Simulation summary

* MgO (magnesium oxide) [Fm-3m, cubic], interstitial H atom (H_{i}), charge -1, atom: Mg with 6 O at 1.97 to 2.13 Å, 3.5 Å from the defect: HSE06 ΔSCF on r2SCAN geometries (remark: such values missed their lab check, which had only other elements; the frozen core may make Mg's shifts 10 to 20% too large) ΔBE(Mg 2p) vs. defect-free bulk -0.61 eV